Simulation summary

[r2SCAN+rVV10] monoclinic BaCaNi (space group P2_1/m, #11): size of the Ca NMR quadrupolar coupling C_Q = 2.22 MHz, highest-frequency Ca NQR line = 0.428 MHz, principal component of the electric field gradient at the nickel site = 3.09 ×10²¹ V/m², EFG asymmetry parameter η at the Ni site = 0.19, size of the Ni NMR quadrupolar coupling C_Q = 12.1 MHz, highest-frequency Ni NQR line = 6.10 MHz
[r2SCAN+rVV10] monoclinic K3LaSm2S6 (space group C2/m, #12) (remark: 4f levels left out): energy above the convex hull = 2 meV/atom, density ρ = 3.80 g/cm³
[r2SCAN+U] tetragonal LaEuCuO4 (space group I4mm, #107): magnetic moment per atom = 0.00 μ_B/atom
[r2SCAN+rVV10] phenanthrene (C14H10): hole eff. mass (b direction) = 2.0 m_0, hole band mass in a direction inclined at 2° to [100] = 2.1 m_0, hole effective mass m_h* at 2° from the (001) normal = 5.7 m_0
[r2SCAN meta-GGA] tetragonal Ta2Nb2Ru (space group I4/mmm, #139): resistivity–mean free path product along the worst axis = 24.3 ×10⁻¹⁶ Ω m²
[HSE06 hybrid DFT] Ca11Fe2N10 (space group Cm): calculated minimum direct energy gap = 1.60 eV
[r2SCAN meta-GGA] ScCmGe2O7 (space group C2): energy above the convex hull = 5 meV/atom, E_coh per atom = 5.95 eV atom⁻¹, density ρ = 6.17 g/cm³, M_tot = 7 μB per formula unit, formation energy with SOC = -2.716 eV atom⁻¹
[r2SCAN shifted to the HSE06 gap] cubic RbClO4 (space group F-43m): long-wavelength refractive index = 1.51, high-frequency dielectric constant = 2.27, optical constant n at 589 nm = 1.52, V_d = 77, direct optical absorption onset E_onset at 1 μm⁻¹ = 8.93 eV, calculated absorption onset relative to the band gap = 1.70 eV; vs lab value: RbClO4 (rhombic): refractive index = 1.4701 (single value listed)
[r2SCAN meta-GGA] orthorhombic CrPd5Au6 (space group Immm, #71): first-neighbor distance r(Pd–Au) = 2.80 angstrom, first-neighbor distance r(Cr–Pd) = 2.82 angstrom
[r2SCAN shifted to the HSE06 gap] monoclinic Ca4GdO(BO3)3 (space group Cm, #8): refractive index at 19° from [001] at a wavelength of 589 nm = 1.72, n_b(589 nm) = 1.73, index of refraction at 589 nm along a principal axis tilted 30° from a = 1.75
[HSE06 hybrid DFT] C20H18Br2O4 (space group P-1): calculated E_g = 3.66 eV
[r2SCAN meta-GGA] rhombohedral Pd3Ga2 (space group R-3m, #166): Drude plasma frequency = 6.21 eV, rms Fermi velocity ⟨v_F²⟩^(1/2) = 10.9 ×10⁵ m/s, bulk resistivity × electron mean free path = 14.1 ×10⁻¹⁶ Ω m², ω_p,min = 4.57 eV, largest principal value of ω_p = 6.89 eV, product of resistivity and electron mean free path along the most favourable axis = 11.7 ×10⁻¹⁶ Ω m²
[r2SCAN meta-GGA] monoclinic La2SiO5 (space group C2/c, #15): average Bader volume of La = 19.0 Å^3, average Bader volume of Si = 2.9 Å^3, average Bader volume of O = 16.5 Å^3
[r2SCAN meta-GGA] orthorhombic FeNiRhPd (space group Pmmm, #47): rigidity modulus = 87.8 GPa, modulus of elasticity = 230 GPa, ν = 0.31, density ρ = 10.3 g/cm³, bulk modulus under hydrostatic loading = 205 GPa, universal anisotropy index A^U = 1.9
[HSE06 hybrid DFT] cubic KLi3Mn4F12 (space group Im-3, #204): size of the largest magnetic moment inside any manganese atomic sphere = 4.27 μ_B
[r2SCAN+rVV10] triclinic C8H10BrNO (space group P-1, #2): average Bader volume of C = 9.9 Å^3, average Bader volume of H = 4.9 Å^3, average Bader volume of O = 16.7 Å^3, average Bader volume of N = 12.9 Å^3, average Bader volume of Br = 40.4 Å^3
[r2SCAN+rVV10 shifted to the HSE06 gap] triclinic C20H17F5N2O2 (space group P1, #1): refractive index at 33° from [001] at a wavelength of 589 nm = 1.59, index of refraction at 589 nm along a principal axis tilted 22° from a = 1.76, real part of the refractive index at 589 nm with the electric field 17° off the b axis = 1.76
[r2SCAN meta-GGA] tetragonal HoTiGe (space group P4/nmm, #129): site-projected moment m(Ho), neglecting 4f moments = -0.15 μ_B, site-projected moment m(Ti), neglecting 4f moments = 0.73 μ_B
[r2SCAN meta-GGA] orthorhombic LaCuGa2 (space group Cmcm, #63): mean interband ε″ (800–2500 nm) = 37
[r2SCAN+rVV10] triclinic Tl5YBr8 (space group P1, #1): volume per atom = 32.3 A^3/atom
[r2SCAN meta-GGA] Ir2Zn3Al8 (space group Cmmm): wavelength at the reflectance minimum = 610 nm, reflectivity at the bottom of the spectral dip = 48 %
[r2SCAN meta-GGA] tetragonal HfZrPd (space group I4mm, #107): Fermi-level DOS projected onto Hf 5d orbitals (per eV per Hf atom) = 0.60, Fermi-level DOS projected onto Zr 4d orbitals (per eV per Zr atom) = 0.70, Fermi-level DOS projected onto Pd 4d orbitals (per eV per Pd atom) = 0.23
[r2SCAN meta-GGA] tetragonal TmNi4As2 (space group P4_2/mnm, #136): reflectivity for light of wavelength 450 nm = 44 %, reflectivity for light of wavelength 550 nm = 47 %, reflectivity for light of wavelength 633 nm = 52 %, reflectivity for light of wavelength 650 nm = 53 %
[r2SCAN+U] orthorhombic Mn3GeO4 (space group Pmn2_1, #31): largest sphere-integrated spin magnetic moment = 3.87 μ_B, stabilization energy of the best altermagnetic state over the best competing magnetic state = -12 meV per magnetic atom